First-principles data

amorphous SiO2 with 4.1 OH per nm², band of the O-H stretch of OH bonded to Si (one mode per cell) at the reacting site after the step (O)2Hf(NEtMe)2* + H2O → (O)2Hf(NEtMe)(OH)* + HNEtMe (earlier: Hf(NEtMe)4 binds at O-H and loses NEtMe as HNEtMe, then the grafted group loses NEtMe as HNEtMe to another O-H), 1.5 nm² cell
functional: PBEsol
remark: one small patch, and a learned potential made the glass; the product may have lower forms
mean length of the stretching bonds: 0.973 Å